Calculated properties

crystal  symmetry  theory  computed band-gap energy [eV]
Ag$_{3}$BiF$_{6}$  P2$_{1}$/c  r2SCAN  2.6
ScVO$_{2}$(SeO$_{3}$)$_{2}$  P2$_{1}$/c  HSE06  4.0
Fe$_{6}$O$_{5}$F$_{7}$  C2  HSE06  1.6
HfNiPdAl  P6$_{3}$mc  r2SCAN  0.0
Rb$_{3}$SiS$_{3}$  C2/m  r2SCAN+rVV10  3.1
Tl$_{5}$Hg$_{2}$I$_{4}$Br$_{5}$  I4/mcm  HSE06  2.8
HfS$_{2}$I$_{2}$  C2/m  HSE06  2.4
Ti$_{2}$Pt$_{2}$In  P4$_{2}$/mnm  r2SCAN  0.0
Ag$_{4}$CuSn$_{3}$Se$_{8}$  C2/m  HSE06  0.0
Tl2PbInBr6  R3  HSE06  0.5
Ba$_{4}$CaTi$_{5}$O$_{15}$  P4/mmm  HSE06  3.2
Sn2P2O7  C2/c  HSE06  3.4